Q: What does GW (G0W0 from r2SCAN) give for Cs₄Cl₃Br (space group Pm3̄m)?
A: The computed max. energy gap near E_F is 7.089 eV and the computed HOMO-LUMO energy gap ΔE_HL is 7.089 eV.

Q: What does SOGGA give for an Y_Ta center in body-centered cubic elemental tantalum (1 in 32)?
A: The substitutional energy is 1.9 eV.

Task: estimate the DFT-PBEsol result for a (101)-oriented V₈Au surface (space group I4/mmm) (11.6 Å film).
Answer: electron work function 3.8 eV

Task: estimate the vdW-DF2 result for a two-dimensional structure of TaMoSe₄ (space group Pmma) (1 layer).
Answer: DOS near E_F (about ±0.2 eV) 0.627 states/eV per atom

Q: What does HSE03 give for Y₂NiSi₂ (space group C2/m)?
A: The DOS near E_F (about ±0.2 eV) is 0.654 states/eV per atom.

Task: estimate the DFT-PBEsol result for Ba₂Sr₃Ca (space group Amm2).
Answer: cell volume per atom 52 Å^3/atom

Task: estimate the optB88-vdW+U result for Cd₃Zn₂S₅ (space group R3m).
Answer: computed max. energy gap near E_F 1.250 eV and computed HOMO-LUMO energy gap ΔE_HL 1.250 eV

Q: What does DFT-HSE06 give for a (100)-oriented film of Ta₂WB₂ (about 12 Å thick (on the ordered crystal's own axes))?
A: The electron work function is 4.3 eV.

Task: estimate the PET-OMAD-S (machine-learned potential) result for Ga₅P₂Sb₃ (space group Imm2).
Answer: wavenumber of the lowest-lying optical phonon at the Brillouin zone centre (negative if imaginary) 49.92 cm⁻¹

Task: estimate the DFT-PBEsol result for a neutral V_Al center (next to 6 Al, 3 Cu and 3 Nb) in NbMoCu₂Al₈ (space group P312) (36-atom cell).
Answer: DOS near E_F (about ±0.4 eV) 0.521 states/eV per atom

Q: What does DFT-PBEsol give for MgHgZn₂Te₄ (space group I4̄)?
A: The cell volume per atom is 31 Å^3/atom.

Q: What does WC give for PtAg₃ (space group R3̄m) (remark: doubtful: it includes the strain energy of another functional's geometry)?
A: The formation energy per atom is 0.0 eV/atom.

Q: What does DFT-r2SCAN give for a (101̄0)-oriented film of CaZnPb (about 12 Å thick, with Ga for the outermost Zn)?
A: The computed band gap is 0.0 eV.

Q: What does DFT (LDA) give for a (100)-oriented YCo₂AlC surface (space group Cmcm) (7.6 Å film) (remark: doubtful: it includes the strain energy of another functional's geometry)?
A: The surface formation energy is 2.4 J m⁻².

Q: What does DFT-r2SCAN give for Nb substituting for Ti in rock-salt TiC (space group Fm-3m) (1 in 27)?
A: The DOS near E_F (about ±0.4 eV) is 0.145 states/eV per atom.

Task: estimate the DFT-PBEsol result for a (110)-oriented NbMnFeAl surface (space group F4̄3m) (10.4 Å film).
Answer: magnetic moment per atom 0.5 μB per atom